{"formula": "rhombohedral Bi2Se3", "sg": "R-3m", "case": "Ge on Bi's site", "xc": "r²SCAN+rVV10", "QTAIM charge of the Ge atom with the defect in the +1 charge state [e]": 1.00, "QTAIM charge of the Ge atom with the defect in the -1 charge state [e]": 0.70}